Computed values

| crystal | system | method | net upward shift of the molybdenum atom 107.43 fs into the trajectory [angstrom] | net upward shift of the molybdenum atom 132.28 fs into the trajectory [angstrom] | net upward shift of the molybdenum atom 157.76 fs into the trajectory [angstrom] | net upward shift of the molybdenum atom 187.49 fs into the trajectory [angstrom] | net upward shift of the molybdenum atom 221.46 fs into the trajectory [angstrom] |
|---|---|---|---|---|---|---|---|
| initially bare Mo(100), then modified (added S: 10.1 per nm²) | recoil ejection of Mo from the surface, kick along the outward normal to the Mo atom, which has 9 Mo-Mo and 4 Mo-S bonds to the surface and lies 1.56 Å below the highest atom, 0.79 nm² cell at 0 K, one trajectory after a recoil of 11.1 eV | r2SCAN molecular dynamics | 3.52 | 4.05 | 4.52 | 5.02 | 5.53 |